Simulation summary

Crystal, Symmetry, Functional, a* minus b* in the CIE L*a*b* colour space
C1 N7 Ta8, "Fm-3m, no. 225", DFT-r2SCAN, 0.0
In9 O8, "Fm-3m, no. 225", DFT-r2SCAN, 17